First-principles data

DFT-PBEsol gives Mn diffusion along the Σ7 (111) twist grain boundary in fcc Cu (remark: the same calculation in r2SCAN missed its lab check) an energy of the substitutional Mn above the most stable state of Mn there of 0.00 eV and an energy of the pair of substitutional Mn and a vacancy on Cu sites above the most stable state of Mn there of 0.37 eV.